{"formula": "In3Ga3Al2P8", "sg": "C2", "xc": "GFN1-xTB (tight binding)", "B0 [GPa]": 71}
{"formula": "Ni3Ga4", "sg": "C2/m", "xc": "PET-OMat-S (machine-learned potential)", "B0 [GPa]": 100}
{"formula": "GePb3C3Sn", "sg": "Pmm2", "xc": "MACE-MPA-0 (machine-learned potential)", "B0 [GPa]": 79}
{"formula": "Ti2MoWS8", "sg": "Pm", "xc": "GFN1-xTB (tight binding)", "remark": "doubtful: it relaxed to a cell whose proportions differ from the given one's by over 8%", "B0 [GPa]": 56}
{"formula": "Fe2SbAsS2", "sg": "P-1", "xc": "MACE-MPA-0 (machine-learned potential)", "B0 [GPa]": 126}
{"formula": "TaMoN2", "sg": "P-3m1", "xc": "PET-MAD-S 1.6 (machine-learned potential)", "B0 [GPa]": 289}
{"formula": "CoCu3", "sg": "R-3m", "xc": "MEAM (force field)", "B0 [GPa]": 165}
{"formula": "YScAlN3", "sg": "P3m1", "xc": "DFT (PBE)", "B0 [GPa]": 190}